Calculated properties

Calculations on a Ca monovacancy complexed with H in an interstitial position (V_Ca–H_i) in fluorite calcium fluoride (charge -1, atom: Ca with 8 F at 2.25 to 2.41 Å, 3.8 Å from the defect) with r2SCAN ΔSCF (remark: such values missed their lab check, which had only other elements) yield a core-level Ca 2p binding-energy shift (relative to the perfect crystal) of -0.70 eV, an initial-state part of the Ca 2p shift (relative to the perfect crystal) of -0.70 eV and a final-state (screening) part of the Ca 2p shift (relative to the perfect crystal) of 0.00 eV.